Compound & Space group & System & Theory & Result \\
\hline
V$_{5}$Sb$_{4}$ & I4/m & molybdenum dopant on a vanadium site (12-fold site), substituted fraction x = 1/15 & DFT (LDA) & density of states within about 0.4 eV of the Fermi level 0.761 states/eV per atom \\
Co2AlSi2 & P-3m1 & Cd substituting for Al, 1 in 9 & GAM & density of states within about 0.4 eV of the Fermi level 0.380 states/eV per atom \\
Gd$_{6}$FeBi$_{2}$ & P$\bar{6}$2m & cadmium dopant on a bismuth site, substituted fraction x = 1/6 & DFT-r2SCAN & density of states within about 0.4 eV of the Fermi level 0.758 states/eV per atom; spin polarisation near the Fermi level 7.54 %; net spin moment of the cell 145.4 μB; largest spin moment on one atom 7.580 μB \\
SrCa$_{3}$Pt & Pm$\bar{3}$m & neutral vacant strontium site, simulation box of 40 atoms & GAM & density of states within about 0.4 eV of the Fermi level 0.685 states/eV per atom \\